First-principles data

[r²SCAN] calcium tungstate (P2/c, no. 13) (remark: doubtful: two programs disagree under PBEsol): energy difference ΔE with respect to the I41/a phase = 25.19 meV atom⁻¹
[PET-MAD-S 1.6 (machine-learned potential)] PWO (Cmcm, no. 63): energy difference ΔE with respect to the I41/a phase = 66.49 meV atom⁻¹